1. the reaction HCN* → CH* + N* on Ru(0001) precovered with 7.9 F per nm², 1.02 nm² cell: harmonic transition-state theory on optB88-vdW//rev-vdW-DF2 (remark: the same calculation in rev-vdW-DF2 missed its lab check on clean surfaces' barriers; the layer rearranges into a higher form than its reference, and a lower one may exist; the barrier may be too low, as DFT didn't follow the whole path) log10 kf(200 °C) in s⁻¹ 3.3, log10 kf(300 °C) in s⁻¹ 4.9, log10 kf(400 °C) in s⁻¹ 6.1, log10 of the reverse rate constant in s⁻¹ at 300 °C, per site at unit coverages -5.3
2. the reaction MoCp(CO)2* → Mo(CO)2* + (Cp)* on Mo(321): harmonic transition-state theory on r²SCAN+rVV10//rev-vdW-DF2 (remark: the same calculation in rev-vdW-DF2 missed its lab check on barriers; the saddle has no imaginary mode on a rigid slab; the barrier may be too low, as DFT didn't follow the whole path; the saddle is mainly another motion than the bond's breaking) log10 kf(200 °C) in s⁻¹ 10.6, log10 kf(300 °C) in s⁻¹ 11.1, log10 kf(400 °C) in s⁻¹ 11.4, log10 of the reverse rate constant in s⁻¹ at 300 °C, per site at unit coverages 5.1
3. reaction Zn(hfac)* → Zn* + hfac* on Rh(111), hfac: hexafluoroacetylacetonate: harmonic transition-state theory on optB88-vdW//rev-vdW-DF2 (remark: the same calculation in rev-vdW-DF2 missed its lab check on barriers) log10 kf(200 °C) in s⁻¹ 10.8, log10 kf(300 °C) in s⁻¹ 11.2, log10 kf(400 °C) in s⁻¹ 11.4, log10 of the reverse rate constant in s⁻¹ at 300 °C, per site at unit coverages 11.4